Computed values

harmonic transition-state theory on RPBE//rev-vdW-DF2 gives HCOOH* dissociation to CHOH* and O* on the Mo(321) surface at a Cp precoverage of 2.4 nm⁻² (in-plane cell area 1.67 nm²) (remark: the layer has a lower arrangement that the search missed; any barrier to entering the layer is left out) a log10(reaction probability per collision from the gas) at 300 °C, site blocking by the layer ignored of -3.1.
harmonic transition-state theory on r²SCAN+rVV10//rev-vdW-DF2 predicts that the reaction Rh(CH2CHCHCH2)(Cp)* → Rh(cyclo[CCHCHCHCH])(CH2CHCHCH2)* + H* on Rh(111) precovered with 12.7 H per nm² (1.57 nm² cell) (remark: the same calculation in rev-vdW-DF2 missed its lab check on clean surfaces' barriers; the barrier may be too high, as the path starts above the reactants' lowest state; the slab's lower magnetic state isn't used; may be too fast, as any rise to the separated fragments isn't counted) has a log10(reaction probability per collision from the gas) at 300 °C, site blocking by the layer ignored of 0.0.
harmonic transition-state theory on r²SCAN+rVV10//rev-vdW-DF2 predicts that dissociation of adsorbed RuCl4 into RuCl3* and Cl* on the Ru/Si-terminated (110) surface of CsCl-type RuSi at an I precoverage of 4.1 nm⁻² (in-plane cell area 0.97 nm²) (remark: the same calculation in rev-vdW-DF2 missed its lab check on clean surfaces' barriers; the saddle has no imaginary mode on a rigid slab; the layer rearranges into a higher form than its reference, and a lower one may exist; may be too fast, as any rise to the separated fragments isn't counted; may be bound too weakly, as this method favours another spin) has a log10(reaction probability per collision from the gas) at 300 °C, site blocking by the layer ignored of 0.0.
harmonic transition-state theory on r²SCAN+rVV10//rev-vdW-DF2 gives the reaction SiH3N(CH3)2* → SiH2N(CH3)2* + H* on Si-terminated IrSi(011) (axes b < a < c) precovered with 3.8 PF3 per nm² (in-plane cell area 1.57 nm²) (remark: the same calculation in rev-vdW-DF2 missed its lab check on clean surfaces' barriers; the layer rearranges into a higher form than its reference, and a lower one may exist; any barrier to entering the layer is left out; may be too fast, as any rise to the separated fragments isn't counted) a log10(reaction probability per collision from the gas) at 300 °C, site blocking by the layer ignored of -2.7.
harmonic transition-state theory on r²SCAN+rVV10//rev-vdW-DF2 gives the reaction Co(CH2CHCH2)(CO)3* → Co(CH2CHCH2)(CO)2* + CO* on Co/Si-terminated CoSi(100) precovered with 6.4 Cl per nm² (1.56 nm² cell) (remark: the same calculation in rev-vdW-DF2 missed its lab check on clean surfaces' barriers; the barrier may be too high, as the path starts above the reactants' lowest state; the saddle has no imaginary mode on a rigid slab; the surface itself rearranges; the energy of spin polarization is rev-vdW-DF2's; the layer rearranges into a higher form than its reference, and a lower one may exist; the slab's lower magnetic state isn't used; may be too fast, as any rise to the separated fragments isn't counted) a log10(reaction probability per collision from the gas) at 300 °C, site blocking by the layer ignored of -10.6.
harmonic transition-state theory on r²SCAN+rVV10//rev-vdW-DF2 gives the reaction CO* → C* + O* on Si-terminated Mo3Si(110) precovered with 3.0 CO per nm² (in-plane cell area 1.35 nm²) (remark: the same calculation in rev-vdW-DF2 missed its lab check on clean surfaces' barriers; any barrier to entering the layer is left out) a log10(reaction probability per collision from the gas) at 300 °C, site blocking by the layer ignored of -5.9.
harmonic transition-state theory on optB88-vdW//rev-vdW-DF2 predicts that the reaction TiBr4* → TiBr3* + Br* on Si-terminated C54-TiSi2(111) precovered with 5.9 I per nm² (1.36 nm² cell) (remark: the same calculation in rev-vdW-DF2 missed its lab check on clean surfaces' barriers; the layer has a lower arrangement that the search missed; the layer rearranges into a higher form than its reference, and a lower one may exist; any barrier to entering the layer is left out; only an estimate, as no saddle converged; may be too fast, as any rise to the separated fragments isn't counted) has a log10(reaction probability per collision from the gas) at 300 °C, site blocking by the layer ignored of -1.6.
harmonic transition-state theory on r²SCAN+rVV10//rev-vdW-DF2 gives Si3H8* → SiH3SiH2SiH2* + H* on Si-terminated RhSi(011) (MnP type, b < a < c) with 10.1 F nm⁻² preadsorbed (in-plane cell area 1.58 nm²) (remark: the same calculation in rev-vdW-DF2 missed its lab check on clean surfaces' barriers; the layer has a lower arrangement that the search missed; the surface itself rearranges; counts from the reactant's rearranged layer; may include a further rebuilding of the surface; a lower path, on which other bonds change too, may exist; the barrier may be too low, as DFT didn't follow the whole path; any barrier to entering the layer is left out; DFT didn't follow the whole path) a log10(reaction probability per collision from the gas) at 300 °C, site blocking by the layer ignored of 0.0.
harmonic transition-state theory on r²SCAN+rVV10//rev-vdW-DF2 predicts that the CO2* → CO* + O* step on an Ir(211) surface pre-dosed with 7.3 CO per nm² (in-plane cell area 1.09 nm²) (remark: the same calculation in rev-vdW-DF2 missed its lab check on clean surfaces' barriers; the layer has a lower arrangement that the search missed; the barrier may be too high, as the path starts above the reactants' lowest state; counts from the reactant's rearranged layer) has a log10(reaction probability per collision from the gas) at 300 °C, site blocking by the layer ignored of -6.3.
harmonic transition-state theory on optB88-vdW//rev-vdW-DF2 predicts that SiH3Cl(ads) → SiH3(ads) + Cl(ads) on MoSi2(112) (tetragonal, Si termination, Br precoverage 6.5 nm⁻²) (in-plane cell area 1.24 nm²) (remark: the same calculation in rev-vdW-DF2 missed its lab check on clean surfaces' barriers; the layer has a lower arrangement that the search missed; the barrier may be too high, as the path starts above the reactants' lowest state; the surface itself rearranges; the layer rearranges into a higher form than its reference, and a lower one may exist) has a log10(reaction probability per collision from the gas) at 300 °C, site blocking by the layer ignored of -18.6.
harmonic transition-state theory on r²SCAN+rVV10//rev-vdW-DF2 predicts that the dissociation of adsorbed SiH4 into adsorbed SiH3 and H on F-precovered Ru(0001) (11.8 F atoms per nm²) (in-plane cell area 1.02 nm²) (remark: the same calculation in rev-vdW-DF2 missed its lab check on clean surfaces' barriers; the barrier may be too high, as the path starts above the reactants' lowest state; the layer rearranges into a higher form than its reference, and a lower one may exist; a lower path, on which other bonds change too, may exist; the barrier may be too low, as DFT didn't follow the whole path; any barrier to entering the layer is left out) has a log10(reaction probability per collision from the gas) at 300 °C, site blocking by the layer ignored of 0.0.
harmonic transition-state theory on r²SCAN+rVV10//rev-vdW-DF2 gives the reaction WOCl4* → WOCl3* + Cl* on Si-terminated tetragonal WSi2(112) precovered with 18.5 W per nm² (1.24 nm² cell) (remark: the same calculation in rev-vdW-DF2 missed its lab check on clean surfaces' barriers; the layer is metastable; may be too fast, as any rise to the separated fragments isn't counted; further bonds break past the saddle) a base-10 logarithm of the reactive sticking coefficient at 300 °C of 0.0.
harmonic transition-state theory on rev-vdW-DF2 gives SiH4* → SiH3* + H* on TaSi2(10-12), Si-terminated, 7.9 CH3O nm⁻² precoverage (in-plane cell area 1.53 nm²) (remark: this method missed its lab check on clean surfaces' barriers; the layer has a lower arrangement that the search missed; the surface itself rearranges; counts from the reactant's rearranged layer; the top may be too high, as its layer is in a higher form than the reactant's; the search may have missed a lower arrangement of the layer; may include a further rebuilding of the surface; any barrier to entering the layer is left out) a log10(reaction probability per collision from the gas) at 300 °C, site blocking by the layer ignored of -4.0.
harmonic transition-state theory on r²SCAN+rVV10//rev-vdW-DF2 predicts that the reaction Al(CH3)3* → Al(CH3)2* + CH3* on Al-terminated γ-TiAl(110) precovered with 8.8 CH3 per nm² (in-plane cell area 1.37 nm²) (remark: the same calculation in rev-vdW-DF2 missed its lab check on clean surfaces' barriers; the layer has a lower arrangement that the search missed; the saddle has no imaginary mode on a rigid slab; the surface itself rearranges; the layer rearranges into a higher form than its reference, and a lower one may exist; the search may have missed a lower arrangement of the layer; may include a further rebuilding of the surface; the layer is metastable; the slab's lower magnetic state isn't used; may be too fast, as any rise to the separated fragments isn't counted) has a log10(reaction probability per collision from the gas) at 300 °C, site blocking by the layer ignored of -17.3.
harmonic transition-state theory on r²SCAN+rVV10//rev-vdW-DF2 predicts that the splitting of surface-bound AlI3 into surface-bound AlI2 and I on the Al/Ir-terminated (110) face of IrAl already carrying 7.8 adsorbed chlorine atoms per square nanometer (in-plane cell area 1.02 nm²) (remark: the same calculation in rev-vdW-DF2 missed its lab check on clean surfaces' barriers; the barrier may be too high, as the path starts above the reactants' lowest state; any barrier to entering the layer is left out; the saddle is mainly another motion than the bond's breaking; may be too fast, as any rise to the separated fragments isn't counted) has a log10(reaction probability per collision from the gas) at 300 °C, site blocking by the layer ignored of -1.2.
harmonic transition-state theory on r²SCAN+rVV10//rev-vdW-DF2 predicts that the reaction NbF5* → NbF4* + F* on Si-terminated NbSi2(10-12) precovered with 7.8 Cl per nm² (1.53 nm² cell) (remark: the same calculation in rev-vdW-DF2 missed its lab check on clean surfaces' barriers; the layer has a lower arrangement that the search missed; the surface itself rearranges; counts from the reactant's rearranged layer; any barrier to entering the layer is left out; may be too fast, as any rise to the separated fragments isn't counted) has a log10(reaction probability per collision from the gas) at 300 °C, site blocking by the layer ignored of -2.4.
harmonic transition-state theory on rev-vdW-DF2 predicts that the reaction Ru(C6H6)(chd)* → Ru(cyclo[CH2CHCHCHCHCH])(C6H6)* + H* on Al-terminated RuAl(100) precovered with 22.3 Ru per nm² (1.61 nm² cell, chd: 1,3-cyclohexadiene) (remark: this method missed its lab check on clean surfaces' barriers; the barrier may be far too high, as the path may not begin at the reactant's lowest pose; the saddle has no imaginary mode on a rigid slab; the program warned about an electronic state; the search may have missed a lower arrangement of the layer; DFT didn't follow the whole path; may be too fast, as any rise to the separated fragments isn't counted) has a base-10 logarithm of the reactive sticking coefficient at 300 °C of 0.0.
harmonic transition-state theory on optB88-vdW//rev-vdW-DF2 gives the reaction Cu(P(CH3)3)(acac)* → Cu(P(CH3)3)* + acac* on Al-terminated θ-CuAl2(001) precovered with 10.9 Al per nm² (1.83 nm² cell, acac: acetylacetonate) (remark: the same calculation in rev-vdW-DF2 missed its lab check on clean surfaces' barriers; the saddle has no imaginary mode on a rigid slab; an earlier saddle may be higher) a base-10 logarithm of the reactive sticking coefficient at 300 °C of 0.0.
harmonic transition-state theory on optB88-vdW//rev-vdW-DF2 predicts that the surface reaction Al(CH3)3(a) → Al(CH3)2(a) + CH3(a) on Al-terminated Al3Ti(110) with Ti preadsorbed at 17.9 atoms nm⁻² (in-plane cell area 1.4 nm²) (remark: the same calculation in rev-vdW-DF2 missed its lab check on clean surfaces' barriers; the surface itself rearranges; the program warned about an electronic state; no saddle was found on the path) has a base-10 logarithm of the reactive sticking coefficient at 300 °C of 0.0.
harmonic transition-state theory on optB88-vdW//rev-vdW-DF2 predicts that the reaction SiH2I2* → SiH2I* + I* on Ni-terminated δ-Ni2Si(100) (axes b < a < c) precovered with 5.7 I per nm² (1.05 nm² cell) (remark: the same calculation in rev-vdW-DF2 missed its lab check on clean surfaces' barriers; a lower path, on which other bonds change too, may exist) has a log10(reaction probability per collision from the gas) at 300 °C, site blocking by the layer ignored of -4.9.
harmonic transition-state theory on RPBE//rev-vdW-DF2 gives the reaction Ni(CH2CHCH2)(Cp)* → Ni(cyclo[CCHCHCHCH])(CH2CHCH2)* + H* on Al/Ni-terminated NiAl(110) precovered with 10.7 H per nm² (0.94 nm² cell) (remark: may be too fast, as any rise to the separated fragments isn't counted) a log10(reaction probability per collision from the gas) at 300 °C, site blocking by the layer ignored of -19.3.
harmonic transition-state theory on rev-vdW-DF2 gives the reaction Ni(CH2CHCH2)(Cp)* → Ni(cyclo[CCHCHCHCH])(CH2CHCH2)* + H* on Ni/Si-terminated NiSi(111) precovered with 2.6 H per nm² (in-plane cell area 1.16 nm²) (remark: this method missed its lab check on clean surfaces' barriers; the layer rearranges into a higher form than its reference, and a lower one may exist; any barrier to entering the layer is left out; may be too fast, as any rise to the separated fragments isn't counted) a log10(reaction probability per collision from the gas) at 300 °C, site blocking by the layer ignored of -1.5.
harmonic transition-state theory on rev-vdW-DF2 predicts that the reaction Co(iPr-amd)2* → Co(CH3CH(CH3)NC(CH2)NCH(CH3)CH3)(iPr-amd)* + H* on Si-terminated CoSi2(111) precovered with 6.1 H per nm² (1.49 nm² cell, iPr-amd: N,N'-diisopropylacetamidinate) (remark: this method missed its lab check on clean surfaces' barriers; any barrier to entering the layer is left out; may be too fast, as any rise to the separated fragments isn't counted) has a log10(reaction probability per collision from the gas) at 300 °C, site blocking by the layer ignored of -0.1.
harmonic transition-state theory on rev-vdW-DF2 gives Si2H6* → SiH3SiH2* + H* on NiSi2(111), Si-terminated, 7.8 CO nm⁻² precoverage (in-plane cell area 1.15 nm²) (remark: this method missed its lab check on clean surfaces' barriers; the layer has a lower arrangement that the search missed; the surface itself rearranges; counts from the reactant's rearranged layer; the top may be too high, as its layer is in a higher form than the reactant's; the layer is metastable; any barrier to entering the layer is left out; only an estimate, as no saddle converged) a log10(reaction probability per collision from the gas) at 300 °C, site blocking by the layer ignored of -4.5.